Simulation summary

Crystal, Space group, Case, Method, Remark, Result
Sn2Pb3S4Se, "I4mm, No. 107", -, PBEsol, -, unit cell dimension a 4.153 Å; unit cell dimension c 29.41 Å; theoretical density 6.981 g/cm^3; average nearest-neighbor distance 2.891 Å; shortest interatomic distance 2.820 Å
Ga3Co2RhZr3, -, "thin (10-10)-oriented layer, about 12 Å thick (on the ordered crystal's own axes), with Ni for the outermost Co", PBEsol, -, average nearest-neighbor distance 2.542 Å; vertical height h between the lowest and highest atoms 10.43 Å; distance from a substituted site to the nearest host atom in the film 2.462 Å
TaLaN2O, "Pbcm, No. 57", -, r2SCAN, -, effective mass of electrons 0.69 m_0
GdTi15C16, Im-3m, -, r2SCAN, -, DOS within ~0.4 eV of E_F 0.157 states/eV per atom; spin polarization near the Fermi level 0.92 %; largest single-site spin moment (m_max) 6.841 Bohr magnetons
Pb7Bi4Se13, P-1, "neutral Se vacancy (site 7 of 7), 48-atom cell, from the pure elements", AM05, doubtful: it includes the strain energy of another functional's geometry, defect formation energy 1.89 eV
FeTlK2O4, "I-4, No. 82", -, PBEsol+SOC, not the ground state, largest single-site spin moment (m_max) 3.753 Bohr magnetons; maximum absolute site-resolved orbital moment m_orb 0.011 Bohr magnetons
Al4Se3SCl4, "P3m1, No. 156", -, r2SCAN+D3(BJ), -, formation energy -1.40 eV/atom
Rh3Sn4, R-3m, "(10-11) surface, 7.0 Å film", r2SCAN, -, DOS within ~0.2 eV of E_F 0.557 states/eV per atom
ScAgTe2, P-421m, -, HSE06, -, V/N 26.8 Å^3/atom
NaZr2VF11, C2/m, "Ta substituting for V, 1 in 4", r2SCAN, -, cell spin magnetic moment 6 Bohr magnetons; largest single-site spin moment (m_max) 2.402 Bohr magnetons
Al10CuAgMo4, "Pmmm, No. 47", "Cu_Mo (q = 0) center (site 2 of 3), 32-atom cell, from the pure elements", r2SCAN, -, defect formation energy 0.95 eV
IrFe3(100) surface, "Pmmn, No. 59", 6.0 Å film, HISS, -, magnetic moment 2.57 μ_B/atom
NiVZr, "Amm2, No. 38", "Vac_Zr (q = 0) center (next to 5 Ni, 7 V and 4 Zr), 36-atom cell", r2SCAN+rVV10, -, DOS within ~0.4 eV of E_F 1.107 states/eV per atom
NaCoCaBaN, "Imma, No. 74", -, HSE06, -, formation energy 0.08 eV/atom
VRh3, P63/mmc, -, r2SCAN, -, unit cell dimension a 5.379 Å; unit cell dimension c 4.282 Å; theoretical density 11.13 g/cm^3; average nearest-neighbor distance 2.641 Å; shortest interatomic distance 2.641 Å
MgPb3Te2SSe, P1, -, Hartree-Fock, doubtful: it includes the strain energy of another functional's geometry, mixing energy relative to MgPb3S3Se and MgPb3Te3Se in the Cm structure 42.98 meV atom⁻¹
KBi2NbO6, C2/c, "Ba substituting for K, 1 in 4", PBEsol, -, unit cell dimension a 10.63 Å; unit cell dimension b 10.02 Å; unit cell dimension c 6.326 Å; average distance from the impurity site to the 6 nearest atoms 2.685 Å; volume change per atom -0.120 %
ZnPd4Sc2Y(11-20) surface, "R-3m, No. 166", 11.4 Å film, HISS, -, theoretical band gap 0.00 eV
Mg2Zn8Se8TeS, C2, -, HSE06, -, V/N 23.9 Å^3/atom
VMoS3Te, "P3m1, No. 156", -, rVV10, -, DOS within ~0.4 eV of E_F 0.343 states/eV per atom; spin polarization near the Fermi level -32.39 %; largest single-site spin moment (m_max) 0.801 Bohr magnetons
BaPt3, R-3m, "(10-10) surface, 5.2 Å film", HSE06, -, theoretical band gap 0.00 eV
AlCuIrNb(110) surface, "F-43m, No. 216", 6.5 Å film, PET-OMat-S+D3(BJ) (machine-learned potential), -, surface formation energy 2.48 J m-2
MnBa2Si3, "Fmmm, No. 69", -, PBEsol, -, magnetic moment 0.63 μ_B/atom
Zr2TaMoC4, P1, "neutral Mo-on-Zr antisite (site 1 of 2), 32-atom cell", r2SCAN, -, DOS within ~0.4 eV of E_F 0.315 states/eV per atom